Simulation summary

r²SCAN+rVV10 gives the etch step (*Si)2(*SiH)SiI + HI(g) → (*Si)(*SiH)SiI2 + *SiH (HI breaking the Si-Si back bond) on H-Si(100) surface (2×1, 1 H on each dimer atom) (simulation cell of 1.18 nm²) (remark: not checked against measurements) an E_ads of the reactant (negative if bound) of -0.19 eV, a ΔE (separated reactants → product) of 1.00 eV and a reaction energy ΔE at the best site identified (product minus isolated reactants) of 0.12 eV.